First-principles data

amorphous In-Ga-Zn oxide (In:Ga:Zn = 4:2:3), O atom (bonded to 2 In, 1 Ga and 1 Zn; 3.96 Å from the defect) at an O vacancy holding one H (charge +1; as H on metal; the missing O was bonded to 2 In and 1 Zn; nearest metals In at 2.0 Å, Zn at 2.1 Å, In at 2.1 Å, Ga at 3.5 Å and In at 3.5 Å)
functional: LAK on r²SCAN geometries
remark: such values missed their lab check; a learned potential made the glass
C_Q(¹⁷O): -1.79 MHz

O vacancy close to the Ge(001)/Al2O3 interface, in a-Al2O3 at a distance of 1.4 Å from interface 1, where the upper Ge(001) surface meets Al2O3, position coordinated to 1 Al and 1 Ge
functional: HSE
remark: one site in one model; the carrier is trapped on other atoms nearby
total spin magnetic moment (q = +1): 1 μB
shortest distance between neighbouring atoms across the vacancy, Ge-Al, charge state +1: 3.09 Å
highest Hirshfeld atomic spin density, on Ge, q = +1: 0.25 μB

α-cristobalite SiO2(101) with 4.9 single silanols per nm², reaction O-H* + Cu(acac)2 → O-Cu(acac)* + Hacac (first ligand exchange), 1.63 nm² cell
functional: RPBE//r²SCAN+rVV10
remark: r2SCAN+rVV10 missed its lab check on barriers
activation barrier from the adsorbed state: 0.56 eV
TS energy vs. separated reactants: 0.70 eV
energy barrier of the reverse surface reaction, from adsorbed products: 0.01 eV
maximum uphill energy along the full pathway through desorption, from any state to any later one: 0.70 eV

gas-phase reaction Al(CH3)3 → Al(CH2)(CH3) + CH4
functional: ωB97M(2)//PBE0-D3(BJ)
remark: the same calculation in ωB97M-V missed its lab check on main-group barriers
activation enthalpy of an individual reaction step at 298 K: 325.3 kJ mol⁻¹

intermediate of the gas-phase abstraction NiCl2 + SiH3 → NiCl + SiH3Cl, doublet, with both the old and the new bonds
functional: ωB97X-D3(BJ)
relative entropy at 298 K and 1 bar (vs. separated reactants): -133.2 J/(mol K)
r(Ni–Si) for the extra bond linking the two reactants: 2.73 Å
order of the additional nickel-silicon bond between the two reacting species from Mayer analysis: 0.19
Hirshfeld fragment charge (first reactant): -0.22 e
integrated spin density on the atoms of reactant 1: 1.01

the gas-phase reaction IrHCl2 → IrCl + HCl
functional: transition-state theory on r²SCAN-D4//PBE0-D3(BJ)
remark: not checked against measurements; the saddle lies below the separated products; spin-orbit coupling is treated only roughly
log10 of the high-pressure-limit unimolecular rate constant k∞ in s⁻¹ at 200 °C: -13.5
log10 of the high-pressure-limit unimolecular rate constant k∞ in s⁻¹ at 300 °C: -8.3
log10 of the high-pressure-limit unimolecular rate constant k∞ in s⁻¹ at 400 °C: -4.7

a single Cu adatom at a close-packed step, with In in every second site of its edge, of Cu(100)
functional: RPBE
remark: the same calculation in r2SCAN+rVV10 missed its lab check on metal adatoms; the adatom is metastable, as it's lower once it enters or rearranges the surface; the added element's arrangement is assumed
atomic adsorption energy at the ascending step edge, relative to the free atom (negative if bound): -2.871 eV

free pair of neutral titanium and antimony atoms, most stable electronic state found, E = 0 for the dissociated atoms
functional: scalar-relativistic r²SCAN
remark: not checked against measurements
pair potential V(r) at r = 0.6 Å: 1050.1 eV
pair potential V(r) at r = 0.7 Å: 610.1 eV
pair potential V(r) at r = 0.8 Å: 379.4 eV
pair potential V(r) at r = 0.9 Å: 248.8 eV